Calculated properties

Within r2SCAN+rVV10, a freestanding (101)-oriented Hf₀.₅Zr₀.₅O₂ thin film 8 cation layers thick, cut from the ferroelectric orthorhombic Pca2_1 phase (polar axis c, Hf and Zr in alternating planes, +1.5% biaxial strain, 1 × (OH⁻ on the positive face and H⁺ on the negative face) per 38 Å² cell) (remark: not checked against measurements) is found to have an effective coordination number (ECN) in cation layer 7, counting from the positively polarised face of 6.5 and an effective coordination number (ECN) in cation layer 8, counting from the positively polarised face of 4.9.